Computed values

Formula  System  Method  Remark  Result
tetragonal (P4mm) PbTiO3(001) sandwiched between RuO2-terminated SrRuO3(001) electrodes under short-circuit conditions  9 cation planes thick, ending in PbO, cubic perovskite SrRuO3 strained to fit the film, abrupt single-domain model, at the interface that the polarization points toward  r²SCAN+rVV10  not checked against measurements  film–electrode spacing, measured from the outermost cations to the first electrode plane 1.90 angstrom; buckling of the first electrode layer 0.04 angstrom; Bader charge per unit area of the electrode half nearer the interface -1.84 e/nm²; mean Bader charge on the outermost oxygen atoms of the film -1.17 e; maximum O–cation rumpling at the film's termination (positive for O outward) -0.13 angstrom
a shorted capacitor of tetragonal (P4mm) BaTiO3 (001) between SrO-ended SrRuO3(001) electrodes  17 cation planes thick, ending in TiO2, at -0.6% biaxial strain, cubic perovskite SrRuO3 strained to fit the film, abrupt single-domain model, at the interface that the polarization points toward  r²SCAN+rVV10  not checked against measurements  film–electrode spacing, measured from the outermost cations to the first electrode plane 1.88 angstrom; buckling of the first electrode layer 0.09 angstrom; Bader charge per unit area of the electrode half nearer the interface 0.85 e/nm²; mean Bader charge on the outermost oxygen atoms of the film -1.31 e; maximum O–cation rumpling at the film's termination (positive for O outward) -0.07 angstrom
polar Pca2_1 Hf0.5Zr0.5O2(111) slab between the (0001) faces of two ruthenium electrodes shorted together  6 cation planes thick, ordered alloy, at -2% biaxial strain, hcp Ru strained to fit the film, abrupt single-domain model, polarization counted from cubic fluorite, at the interface that the polarization points toward  r²SCAN+rVV10  not checked against measurements  film–electrode spacing, measured from the outermost cations to the first electrode plane 2.84 angstrom; buckling of the first electrode layer 0.17 angstrom; Bader charge per unit area of the electrode half nearer the interface -0.84 e/nm²; mean Bader charge on the outermost oxygen atoms of the film -1.28 e; maximum O–cation rumpling at the film's termination (positive for O outward) 0.82 angstrom
wurtzite-phase AlN (0001) layer between two grounded Al-terminated CoAl (001) contacts  8 cation planes thick, CsCl-type CoAl strained to fit the film, abrupt single-domain model, at the interface that the polarization points toward  r²SCAN+rVV10  not checked against measurements  film–electrode spacing, measured from the outermost cations to the first electrode plane 2.68 angstrom; buckling of the first electrode layer 0.03 angstrom; Bader charge per unit area of the electrode half nearer the interface -3.77 e/nm²; mean Bader charge on the outermost nitrogen atoms of the film -2.42 e; maximum N–cation rumpling at the film's termination (positive for N outward) -0.61 angstrom
wurtzite-phase Al0.67Sc0.33N (0001) layer between two grounded Ti-terminated TiN (111) contacts  8 cation planes thick, ordered alloy with zigzag chains of the rarer cation, rock-salt TiN strained to fit the film, abrupt single-domain model, with 1 N added for each outermost cation at its top interface, polarized away from the top interface, at the interface that the polarization points away from  r²SCAN+rVV10  not checked against measurements; the electrode is strained by up to 5.6%; an electrode reconstructed  film–electrode spacing, measured from the outermost cations to the first electrode plane 3.51 angstrom; buckling of the first electrode layer 2.37 angstrom; Bader charge per unit area of the electrode half nearer the interface 19.68 e/nm²; mean Bader charge on the outermost nitrogen atoms of the film -1.80 e; maximum N–cation rumpling at the film's termination (positive for N outward) 3.19 angstrom
Pt(111)/wz-Al0.67Sc0.33N(0001)/Pt(111) heterostructure under short-circuit conditions  8 cation planes thick, ordered alloy with zigzag chains of the rarer cation, at +2% biaxial strain, fcc Pt strained to fit the film, abrupt single-domain model, at the interface that the polarization points away from  r²SCAN+rVV10  not checked against measurements  film–electrode spacing, measured from the outermost cations to the first electrode plane 2.53 angstrom; buckling of the first electrode layer 0.44 angstrom; Bader charge per unit area of the electrode half nearer the interface 0.25 e/nm²; mean Bader charge on the outermost nitrogen atoms of the film -1.84 e; maximum N–cation rumpling at the film's termination (positive for N outward) 0.44 angstrom
a shorted capacitor of wurtzite Al0.67Sc0.33N (0001) between Al(111) electrodes  8 cation planes thick, ordered alloy with zigzag chains of the rarer cation, fcc Al strained to fit the film, abrupt single-domain model, with 1/3 N added for each outermost cation at its top interface, polarized toward the top interface, at the interface that the polarization points away from  r²SCAN+rVV10  not checked against measurements; an electrode reconstructed  film–electrode spacing, measured from the outermost cations to the first electrode plane 2.58 angstrom; buckling of the first electrode layer 0.83 angstrom; Bader charge per unit area of the electrode half nearer the interface 5.67 e/nm²; mean Bader charge on the outermost nitrogen atoms of the film -2.28 e; maximum N–cation rumpling at the film's termination (positive for N outward) 0.57 angstrom
wurtzite-phase ZnO (0001) layer between two grounded N-terminated NbN (111) contacts  8 cation planes thick, rock-salt NbN strained to fit the film, abrupt single-domain model, at the interface that the polarization points toward  r²SCAN+rVV10  not checked against measurements; an electrode reconstructed  film–electrode spacing, measured from the outermost cations to the first electrode plane 1.99 angstrom; buckling of the first electrode layer 0.00 angstrom; Bader charge per unit area of the electrode half nearer the interface -1.98 e/nm²; mean Bader charge on the outermost oxygen atoms of the film -1.26 e; maximum O–cation rumpling at the film's termination (positive for O outward) -0.65 angstrom
Cr(110)/wz-GaN(0001)/Cr(110) heterostructure under short-circuit conditions  8 cation planes thick, bcc Cr strained to fit the film, single domain, at the interface that the polarization points toward  r²SCAN+rVV10  not checked against measurements; an interface reacted; the film reconstructed here  film–electrode spacing, measured from the outermost cations to the first electrode plane 2.40 angstrom; buckling of the first electrode layer 0.25 angstrom; Bader charge per unit area of the electrode half nearer the interface 0.78 e/nm²; mean Bader charge on the outermost nitrogen atoms of the film -1.56 e; maximum N–cation rumpling at the film's termination (positive for N outward) -0.71 angstrom
short-circuited WN/wz-Al0.67Sc0.33N/WN heterostructure (W-terminated electrodes, all layers (0001)-oriented)  8 cation planes thick, ordered alloy with zigzag chains of the rarer cation, NiAs-type WN strained to fit the film, abrupt single-domain model, at the interface that the polarization points toward  r²SCAN+rVV10  not checked against measurements  film–electrode spacing, measured from the outermost cations to the first electrode plane 2.57 angstrom; buckling of the first electrode layer 0.23 angstrom; Bader charge per unit area of the electrode half nearer the interface -3.92 e/nm²; mean Bader charge on the outermost nitrogen atoms of the film -2.21 e; maximum N–cation rumpling at the film's termination (positive for N outward) -0.43 angstrom
polar Pca2_1 Hf0.5Zr0.5O2(001) slab between the (110) faces of two molybdenum electrodes shorted together  10 cation planes thick, ordered alloy, bcc Mo strained to fit the film, abrupt single-domain model, polarization counted from cubic fluorite, at the interface that the polarization points away from  r²SCAN+rVV10  not checked against measurements  film–electrode spacing, measured from the outermost cations to the first electrode plane 2.78 angstrom; buckling of the first electrode layer 0.27 angstrom; Bader charge per unit area of the electrode half nearer the interface 3.06 e/nm²; mean Bader charge on the outermost oxygen atoms of the film -1.25 e; maximum O–cation rumpling at the film's termination (positive for O outward) 1.47 angstrom
a shorted capacitor of wurtzite AlN (0001) between Nb-ended NbN(111) electrodes  8 cation planes thick, rock-salt NbN strained to fit the film, abrupt single-domain model, at the interface that the polarization points away from  r²SCAN+rVV10  not checked against measurements; an electrode reconstructed  film–electrode spacing, measured from the outermost cations to the first electrode plane 2.66 angstrom; buckling of the first electrode layer 0.00 angstrom; Bader charge per unit area of the electrode half nearer the interface 4.94 e/nm²; mean Bader charge on the outermost nitrogen atoms of the film -2.23 e; maximum N–cation rumpling at the film's termination (positive for N outward) 0.54 angstrom
ferroelectric o-phase (Pca21) ZrO2 (001) layer between two grounded N-terminated WN (0001) contacts  8 cation planes thick, NiAs-type WN strained to fit the film, abrupt single-domain model, polarization counted from cubic fluorite, at the interface that the polarization points away from  r²SCAN+rVV10  not checked against measurements; the electrode is strained by up to 6.8%; an electrode reconstructed  film–electrode spacing, measured from the outermost cations to the first electrode plane 3.81 angstrom; buckling of the first electrode layer 0.24 angstrom; Bader charge per unit area of the electrode half nearer the interface 2.67 e/nm²; mean Bader charge on the outermost oxygen atoms of the film -1.23 e; maximum O–cation rumpling at the film's termination (positive for O outward) 1.31 angstrom
Mo(110)/wz-GaN(0001)/Mo(110) heterostructure under short-circuit conditions  8 cation planes thick, bcc Mo strained to fit the film, abrupt single-domain model, at the interface that the polarization points toward  r²SCAN+rVV10  not checked against measurements; the film reconstructed here  film–electrode spacing, measured from the outermost cations to the first electrode plane 2.47 angstrom; buckling of the first electrode layer 0.16 angstrom; Bader charge per unit area of the electrode half nearer the interface 0.41 e/nm²; mean Bader charge on the outermost nitrogen atoms of the film -1.56 e; maximum N–cation rumpling at the film's termination (positive for N outward) -0.69 angstrom
polar Pca2_1 HfO2(001) slab between the (110) faces of two tungsten electrodes shorted together  8 cation planes thick, bcc W strained to fit the film, abrupt single-domain model, polarization counted from cubic fluorite, at the interface that the polarization points away from  r²SCAN+rVV10  not checked against measurements  film–electrode spacing, measured from the outermost cations to the first electrode plane 2.80 angstrom; buckling of the first electrode layer 0.25 angstrom; Bader charge per unit area of the electrode half nearer the interface 3.22 e/nm²; mean Bader charge on the outermost oxygen atoms of the film -1.25 e; maximum O–cation rumpling at the film's termination (positive for O outward) 1.48 angstrom
ferroelectric o-phase (Pca21) Hf0.5Zr0.5O2 (001) layer between two grounded N-terminated WN (0001) contacts  8 cation planes thick, ordered alloy, NiAs-type WN strained to fit the film, abrupt single-domain model, polarization counted from cubic fluorite, at the interface that the polarization points toward  r²SCAN+rVV10  not checked against measurements; the electrode is strained by up to 7.2%; the relaxation didn't fully converge; an electrode reconstructed; the film reconstructed here  film–electrode spacing, measured from the outermost cations to the first electrode plane 2.15 angstrom; buckling of the first electrode layer 0.70 angstrom; Bader charge per unit area of the electrode half nearer the interface -3.49 e/nm²; mean Bader charge on the outermost oxygen atoms of the film -1.25 e; maximum O–cation rumpling at the film's termination (positive for O outward) 0.17 angstrom
a shorted capacitor of wurtzite AlN (0001) between TiN(110) electrodes  8 cation planes thick, rock-salt TiN strained to fit the film, abrupt single-domain model, at the interface that the polarization points toward  r²SCAN+rVV10  not checked against measurements; the electrode is strained by up to 6.0%  film–electrode spacing, measured from the outermost cations to the first electrode plane 2.07 angstrom; buckling of the first electrode layer 0.38 angstrom; Bader charge per unit area of the electrode half nearer the interface -4.10 e/nm²; mean Bader charge on the outermost nitrogen atoms of the film -2.39 e; maximum N–cation rumpling at the film's termination (positive for N outward) -0.17 angstrom
a shorted capacitor of wurtzite AlN (0001) between B-ended ZrB2(0001) electrodes  8 cation planes thick, AlB2-type ZrB2 strained to fit the film, abrupt single-domain model, at the interface that the polarization points away from  r²SCAN+rVV10  not checked against measurements  film–electrode spacing, measured from the outermost cations to the first electrode plane 2.42 angstrom; buckling of the first electrode layer 0.44 angstrom; Bader charge per unit area of the electrode half nearer the interface 5.64 e/nm²; mean Bader charge on the outermost nitrogen atoms of the film -2.29 e; maximum N–cation rumpling at the film's termination (positive for N outward) 0.58 angstrom
a shorted capacitor of tetragonal (P4mm) PbZr0.5Ti0.5O3 (001) between Pt(001) electrodes  17 cation planes thick, ending in PbO, ordered alloy, fcc Pt strained to fit the film, abrupt single-domain model, at the interface that the polarization points away from  r²SCAN+rVV10  not checked against measurements  film–electrode spacing, measured from the outermost cations to the first electrode plane 2.61 angstrom; buckling of the first electrode layer 0.29 angstrom; Bader charge per unit area of the electrode half nearer the interface 0.90 e/nm²; mean Bader charge on the outermost oxygen atoms of the film -1.06 e; maximum O–cation rumpling at the film's termination (positive for O outward) 0.57 angstrom
short-circuited Ru/wz-AlN/Ru heterostructure with all layers (0001)-oriented  12 cation planes thick, hcp Ru strained to fit the film, abrupt single-domain model, at the interface that the polarization points away from  r²SCAN+rVV10  not checked against measurements  film–electrode spacing, measured from the outermost cations to the first electrode plane 2.65 angstrom; buckling of the first electrode layer 0.05 angstrom; Bader charge per unit area of the electrode half nearer the interface 2.92 e/nm²; mean Bader charge on the outermost nitrogen atoms of the film -2.08 e; maximum N–cation rumpling at the film's termination (positive for N outward) 0.60 angstrom
Ni(111)/wz-AlN(0001)/Ni(111) heterostructure under short-circuit conditions  8 cation planes thick, fcc Ni strained to fit the film, abrupt single-domain model, at the interface that the polarization points away from  r²SCAN+rVV10  not checked against measurements  film–electrode spacing, measured from the outermost cations to the first electrode plane 2.45 angstrom; buckling of the first electrode layer 0.14 angstrom; Bader charge per unit area of the electrode half nearer the interface 3.04 e/nm²; mean magnetic moment in the electrode's first plane 0.76 μB; mean Bader charge on the outermost nitrogen atoms of the film -2.09 e; maximum N–cation rumpling at the film's termination (positive for N outward) 0.62 angstrom
polar tetragonal (P4mm) PbTiO3(001) slab between the (001) faces of two short-circuited platinum electrodes  17 cation planes thick, ending in PbO, fcc Pt strained to fit the film, abrupt single-domain model, with Sr in place of all the outermost cations at its top interface, polarized toward the top interface, at the interface that the polarization points away from  r²SCAN+rVV10  not checked against measurements  film–electrode spacing, measured from the outermost cations to the first electrode plane 2.57 angstrom; buckling of the first electrode layer 0.32 angstrom; Bader charge per unit area of the electrode half nearer the interface 0.57 e/nm²; mean Bader charge on the outermost oxygen atoms of the film -1.10 e; maximum O–cation rumpling at the film's termination (positive for O outward) 0.38 angstrom
polar Pca2_1 Hf0.5Zr0.5O2(111) slab between the (0001) faces of two cobalt electrodes shorted together  6 cation planes thick, ordered alloy, hcp Co strained to fit the film, abrupt single-domain model, polarization counted from cubic fluorite, at the interface that the polarization points away from  r²SCAN+rVV10  not checked against measurements  film–electrode spacing, measured from the outermost cations to the first electrode plane 2.77 angstrom; buckling of the first electrode layer 0.40 angstrom; Bader charge per unit area of the electrode half nearer the interface 1.58 e/nm²; mean magnetic moment in the electrode's first plane 1.80 μB; mean Bader charge on the outermost oxygen atoms of the film -1.28 e; maximum O–cation rumpling at the film's termination (positive for O outward) 1.27 angstrom
shorted MIM structure with VN(001) plates and a (001)-oriented P4mm BaTiO3 insulator  17 cation planes thick, ending in TiO2, rock-salt VN strained to fit the film, abrupt single-domain model, at the interface that the polarization points away from  r²SCAN+rVV10  not checked against measurements  film–electrode spacing, measured from the outermost cations to the first electrode plane 2.19 angstrom; buckling of the first electrode layer 0.19 angstrom; Bader charge per unit area of the electrode half nearer the interface 1.49 e/nm²; mean Bader charge on the outermost oxygen atoms of the film -1.25 e; maximum O–cation rumpling at the film's termination (positive for O outward) 0.17 angstrom
polar Pca2_1 Hf0.5Zr0.5O2(001) slab between the (110) faces of two tungsten electrodes shorted together  8 cation planes thick, ordered alloy, bcc W strained to fit the film, abrupt single-domain model, polarization counted from cubic fluorite, with 1/2 F added for each outermost cation at its top interface, polarized toward the top interface, at the interface that the polarization points toward  r²SCAN+rVV10  not checked against measurements; the film reconstructed here  film–electrode spacing, measured from the outermost cations to the first electrode plane 2.72 angstrom; buckling of the first electrode layer 0.29 angstrom; Bader charge per unit area of the electrode half nearer the interface 1.79 e/nm²; mean Bader charge on the outermost fluorine atoms of the film -0.81 e; mean Bader charge on the outermost oxygen atoms of the film -1.26 e; maximum F–cation rumpling at the film's termination (positive for F outward) 0.18 angstrom
polar tetragonal (P4mm) BaTiO3(001) slab between the (001) faces of two short-circuited iridium electrodes  17 cation planes thick, ending in BaO, fcc Ir strained to fit the film, abrupt single-domain model, at the interface that the polarization points away from  r²SCAN+rVV10  not checked against measurements  film–electrode spacing, measured from the outermost cations to the first electrode plane 2.71 angstrom; buckling of the first electrode layer 0.27 angstrom; Bader charge per unit area of the electrode half nearer the interface 0.36 e/nm²; mean Bader charge on the outermost oxygen atoms of the film -1.18 e; maximum O–cation rumpling at the film's termination (positive for O outward) 0.52 angstrom
ferroelectric o-phase (Pca21) Hf0.5Zr0.5O2 (001) layer between two grounded Ti-terminated TiN (111) contacts  8 cation planes thick, ordered alloy, rock-salt TiN strained to fit the film, abrupt single-domain model, polarization counted from cubic fluorite, with 1/2 N added for each outermost cation at its top interface, polarized away from the top interface, at the interface that the polarization points toward  r²SCAN+rVV10  not checked against measurements; the film became distorted at an interface; the film reconstructed here  film–electrode spacing, measured from the outermost cations to the first electrode plane 2.64 angstrom; buckling of the first electrode layer 0.18 angstrom; Bader charge per unit area of the electrode half nearer the interface 5.91 e/nm²; mean Bader charge on the outermost oxygen atoms of the film -1.41 e; maximum O–cation rumpling at the film's termination (positive for O outward) 1.54 angstrom
Ir(001)/wz-AlN(0001)/Ir(001) heterostructure under short-circuit conditions  8 cation planes thick, fcc Ir strained to fit the film, abrupt single-domain model, at the interface that the polarization points away from  r²SCAN+rVV10  not checked against measurements  film–electrode spacing, measured from the outermost cations to the first electrode plane 2.58 angstrom; buckling of the first electrode layer 0.08 angstrom; Bader charge per unit area of the electrode half nearer the interface 1.96 e/nm²; mean Bader charge on the outermost nitrogen atoms of the film -2.00 e; maximum N–cation rumpling at the film's termination (positive for N outward) 0.67 angstrom
wurtzite-phase Al0.67Sc0.33N (0001) layer between two grounded Al-terminated CoAl (001) contacts  8 cation planes thick, ordered alloy with zigzag chains of the rarer cation, CsCl-type CoAl strained to fit the film, abrupt single-domain model, at the interface that the polarization points toward  r²SCAN+rVV10  not checked against measurements  film–electrode spacing, measured from the outermost cations to the first electrode plane 2.76 angstrom; buckling of the first electrode layer 0.17 angstrom; Bader charge per unit area of the electrode half nearer the interface -3.00 e/nm²; mean Bader charge on the outermost nitrogen atoms of the film -2.24 e; maximum N–cation rumpling at the film's termination (positive for N outward) -0.47 angstrom
tetragonal (P4mm) KNbO3(001) sandwiched between IrO2-terminated SrIrO3(001) electrodes under short-circuit conditions  17 cation planes thick, ending in KO, cubic perovskite SrIrO3 strained to fit the film, abrupt single-domain model, at the interface that the polarization points toward  r²SCAN+rVV10  not checked against measurements  film–electrode spacing, measured from the outermost cations to the first electrode plane 2.02 angstrom; buckling of the first electrode layer 0.25 angstrom; Bader charge per unit area of the electrode half nearer the interface 0.10 e/nm²; mean Bader charge on the outermost oxygen atoms of the film -1.09 e; maximum O–cation rumpling at the film's termination (positive for O outward) -0.12 angstrom
short-circuited Ru/wz-Al0.67Sc0.33N/Ru heterostructure with all layers (0001)-oriented  8 cation planes thick, ordered alloy with zigzag chains of the rarer cation, hcp Ru strained to fit the film, abrupt single-domain model, at the interface that the polarization points away from  r²SCAN+rVV10  not checked against measurements  film–electrode spacing, measured from the outermost cations to the first electrode plane 2.56 angstrom; buckling of the first electrode layer 0.21 angstrom; Bader charge per unit area of the electrode half nearer the interface 2.05 e/nm²; mean Bader charge on the outermost nitrogen atoms of the film -1.92 e; maximum N–cation rumpling at the film's termination (positive for N outward) 0.82 angstrom
polar tetragonal (P4mm) BaTiO3(001) slab between the (001) faces of two short-circuited iron electrodes  17 cation planes thick, ending in TiO2, bcc Fe strained to fit the film, abrupt single-domain model, at the interface that the polarization points toward  r²SCAN+rVV10  not checked against measurements  film–electrode spacing, measured from the outermost cations to the first electrode plane 1.87 angstrom; buckling of the first electrode layer 0.00 angstrom; Bader charge per unit area of the electrode half nearer the interface 2.19 e/nm²; mean magnetic moment in the electrode's first plane 2.88 μB; mean Bader charge on the outermost oxygen atoms of the film -1.26 e; maximum O–cation rumpling at the film's termination (positive for O outward) -0.05 angstrom